At the GGA-PBE level, cubic BaSnO3 (Pm-3m) shows a calculated minimum direct band gap of 1.304 eV. As measured, BaSnO3 (Pm-3m) has a smallest direct gap of 3.5 eV (single crystal, onset of direct absorption, approximate, ellipsometry).